DFT results

CuZn2Al(100) [I4/mmm], 7.5 Å thick layer / PET-OMAD-S (machine-learned potential) / surface formation energy: 1.2 J m-2
InAl3N2As2(11-20) [P3m1], 3.6 Å thick layer / DFT-LDA (remark: doubtful: it includes the strain energy of another functional's geometry) / surface formation energy: 0.5 J m-2
tantalum phosphide(100) [I41md], 6.6 Å thick layer / r2SCAN+SOC (remark: doubtful: it includes the strain energy of another functional's geometry) / surface formation energy: 2.8 J m-2
D022 TaNi3(100), 3.6 Å thick layer / GGA-PBEsol / surface formation energy: 3.0 J m-2
Mg6CuZn(100) [I4/mmm], 8.8 Å thick layer / r²SCAN / surface formation energy: 0.8 J m-2
CrPd3Au [C2/c], (001) surface, 9.0 Å film / HSEsol (remark: not the ground state; doubtful: it includes the strain energy of another functional's geometry) / surface formation energy: 1.4 J m-2
titanium monosilicide(100) [Cmmm], 12.6 Å thick layer / HSEsol (remark: doubtful: it includes the strain energy of another functional's geometry) / surface formation energy: 1.9 J m-2
CaPtAl(100) [Pnma], 3.5 Å thick layer / WC (remark: doubtful: it includes the strain energy of another functional's geometry) / surface formation energy: 1.4 J m-2
Ti3SnC(100) [P4/mbm], 11.8 Å thick layer / r²SCAN / surface formation energy: 2.1 J m-2
Sc2IrAg [Fm-3m], (110) surface, 6.9 Å film / GGA-PBEsol / surface formation energy: 1.4 J m-2
RbHgF2Br(110) [P21/m], 11.7 Å thick layer / GGA-PBEsol / surface formation energy: 0.1 J m-2
Zn5SeTe4 [Cm], (010) surface, 8.5 Å film / PET-MAD-S 1.6 (machine-learned potential) / surface formation energy: 0.4 J m-2
Sc5Ir4In(110) [P4/mmm], 8.8 Å thick layer / r²SCAN / surface formation energy: 1.8 J m-2
InSnBi [F-43m], (110) surface, 12.9 Å film / GGA-PBEsol / surface formation energy: 0.3 J m-2
RuIr2Co2 [P-3m1], (10-10) surface, 4.6 Å film / PBEsol+SOC / surface formation energy: 3.2 J m-2
BaSO4 [Pnma], (001) surface, 10.7 Å film / DFT-LDA (remark: doubtful: it includes the strain energy of another functional's geometry) / surface formation energy: 0.6 J m-2